Calculated properties

r2SCAN ΔSCF on r2SCAN+rVV10 geometries run on Si(100)-(2×1), with one Cl on each dimer atom, N atom (bonded to H and 2 C) of intact adsorbed imidazole, coverage 0.85 per nm² (remark: a bond of the surface opens; less sure, as electrons probably drifted into a level that the hole pulls down) finished: nitrogen 1s ionisation energy referred to the adsorbate-free surface's vacuum level after calibration against a single measured line = 407.45 eV
r2SCAN+rVV10//rev-vdW-DF2 run on Br_ad on the Hf/N-terminated (100) facet of HfN (remark: the same calculation in rev-vdW-DF2 missed its lab check; the program warned about an electronic state) finished: adsorption energy ΔE_ads (exothermic negative) = -4.61 eV, formation energy with HBr(g) and H₂(g) as reference states = -2.92 eV
HSE06 on r2SCAN+rVV10 geometries run on 6.25 cat.% Si-doped tetragonal ZrO₂ (P42/nmc), dopants filling adjacent cation planes in turn normal to the polar-phase b axis, Zr₃₀Si₂O₆₄ supercell, zero stress (remark: the same calculation in r2SCAN+rVV10 missed its lab check) finished: total energy relative to the ferroelectric orthorhombic phase (Pca21) = -77.4 meV per formula unit
HSE06 on r2SCAN geometries run on amorphous In2O3, In atom (bonded to 5 O; 3.37 Å from the defect) at interstitial H (charge -1; as H on metal; nearest metals In at 1.8 Å, In at 2.2 Å, In at 2.8 Å, In at 3.4 Å and In at 3.5 Å) (remark: such values missed their lab check, which had only other elements; a learned potential made the glass; usually not the lowest form at this charge) finished: C_Q(¹¹⁵In) = 345 MHz
HSE06 + Boltzmann transport with a constant mean free path run on LaNi₅P₃ (space group Cmcm), DFT-r2SCAN optimised structure, a_0 < c_0 < b_0 (remark: the same calculation in r2SCAN missed its lab check) finished: Hall carrier density at 295 K from the absolute value of the average Hall coefficient = 3.50 ×10²² cm⁻³, ratio of Hall mobility to mean free path (in nm) at 295 K = 0.984 cm²/(V s)
optB88-vdW//rev-vdW-DF2 run on H abstraction from CH₃OH* to give CH₂OH* and H* on Ru(0001) bearing 1.3 PhEt per nm², 1.59 nm² cell, PhEt: ethylbenzene (remark: the same calculation in rev-vdW-DF2 missed its lab check on clean surfaces' barriers; any barrier to entering the layer is left out) finished: transition-state energy referenced to the vapour-phase reactant = 0.20 eV
r2SCAN + T-matrix and Boltzmann transport run on zinc-blende GeSi (space group F-43m), Be on Si's site, ordered model, charge -2, no free-carrier scattering, 1e20 defects/cm³ (remark: this method missed its lab check on dopants that give free carriers; the change in the bonds probably reaches beyond the atoms calculated; the real, disordered material conducts heat much less well) finished: mode-averaged phonon scattering rate at 0.5 THz due solely to defect-induced mass disorder = 0.00066 ns⁻¹, mode-averaged phonon scattering rate at 1 THz due solely to defect-induced mass disorder = 0.011 ns⁻¹, mode-averaged phonon scattering rate at 1.5 THz due solely to defect-induced mass disorder = 0.059 ns⁻¹, mode-averaged phonon scattering rate at 2 THz due solely to defect-induced mass disorder = 0.22 ns⁻¹, mode-averaged phonon scattering rate at 3 THz due solely to defect-induced mass disorder = 2.4 ns⁻¹, mode-averaged phonon scattering rate at 4 THz due solely to defect-induced mass disorder = 4.1 ns⁻¹
r2SCAN-D4//ωB97X-D3(BJ) run on gaseous Ir(NH2)⁺, quartet, cation of: amidoiridium (remark: the doublet is spin-contaminated, so the true gap may differ much) finished: E_el(doublet) − E_el(quartet) = 0.16 eV
PBEsol ΔSCF on r2SCAN+rVV10 geometries run on Ir(111)-(2×2) with 0.25 ML of O in fcc sites, C atom (bonded to 3 H and C; one of 3 alike) of intact adsorbed dicobalt hexacarbonyl tert-butylacetylene, areal coverage of 0.98 per square nanometer (remark: not checked against measurements; at best metastable, as a reacted form is lower) finished: core-level C 1s binding-energy shift (relative to C bonded to 3 H and C in gaseous CCTBA, after adding the adsorbate-free surface's work function) = -0.94 eV
transition-state theory on r2SCAN+rVV10 (no better than guessing on published processes) run on bare Cu(111) versus methylated amorphous SiO₂ (SiOCH model) with 2.8 Si-CH₃ per nm² and 1.4 OH per nm², initial uptake of bis(cyclopentadienyl)ruthenium after the inhibitor 3-hexyne (100 Pa; a full layer wherever it stays), 10 Pa precursor partial pressure (remark: this method missed its lab check on sticking probabilities; first steps on ideal surfaces, not a film's selectivity; one patch of a glass that a learned potential made; the slab may have a lower form; this approach missed its lab check on selectivity; uptake on Cu(111) is rough; uptake on SiOCH may be too low) finished: base-10 logarithm of the uptake rate on Cu(111) relative to SiOCH at 250 °C = 3.4, base-10 logarithm of the uptake rate on Cu(111) relative to SiOCH at 350 °C = 2.2
transition-state theory on r2SCAN+rVV10 run on one Cl adatom on a bare (010)-oriented NiSi surface (Pnma cell with its shortest axis along b) (remark: this method missed its lab check on barriers; probably depends on the cell's size; the thin slab distorts; the surface is metastable, as it has a lower form) finished: hop frequency per pathway in the second easiest direction at 25 °C = 0.00032 s⁻¹, hop frequency per pathway in the second easiest direction at 100 °C = 0.48 s⁻¹, hop frequency per pathway in the second easiest direction at 250 °C = 2000 s⁻¹, hop frequency per pathway in the second easiest direction at 400 °C = 200000 s⁻¹
r2SCAN+rVV10 run on unsupported (100) nanosheet comprising 8 cationic layers of orthorhombic Pbcn-HfO₂, clean slab, indexed to a 4.9 × 5.7 × 5.2 Å bulk cell (remark: not checked against measurements; the k-mesh can miss a band edge) finished: bulk-referenced electron affinity (average of the two surfaces) = 2.76 eV
r2SCAN run on O_i in low-density a-InGaZnO₄ (ρ = 5.24 g/cm³), at a site where it rests at charge 0 as a peroxide ion, with O bonded to Ga at 1.91 Å, Ga at 1.95 Å, and O bonded to In at 2.17 Å, Fermi level at the conduction band minimum, against ½O2 (remark: a learned potential made the glass; not checked against measurements, and a related check on crystals missed; one site in one model) finished: formation energy in charge state 0 = 0.98 eV, formation energy in charge state -2 = -0.70 eV
r2SCAN+rVV10 on r2SCAN geometries run on an extra Ru atom in amorphous Si4O5N2, mean over cells' lowest sites (remark: not checked against measurements; a learned potential made the glass) finished: (2+/+) thermodynamic transition level above the valence band edge = 0.39 eV, (+/0) thermodynamic transition level above the valence band edge = 1.74 eV, (0/−) thermodynamic transition level above the valence band edge = 2.84 eV
optB88-vdW//r2SCAN+rVV10 run on bare Cu(111), reaction C5H9O2* + H2O → tBuCOOH + OH* at a full inhibitor layer of pivalic acid (bound by tBuCOOH → C5H9O2* + ½ H2; 3.4 per nm²), 1.48 nm² cell (remark: r2SCAN+rVV10 missed its lab check on layers' densities and losses; a higher saddle may lie on the way) finished: barrier height measured from the adsorbed state = 0.76 eV, transition-state energy relative to the separated reactants = -0.28 eV
r2SCAN-D4//ωB97X-D3(BJ) run on removal of one chlorine atom from an isolated NbF₂Cl₃ molecule to leave NbF₂Cl₂ (remark: not checked against measurements) finished: bond cleavage energy at 0 K = 3.50 eV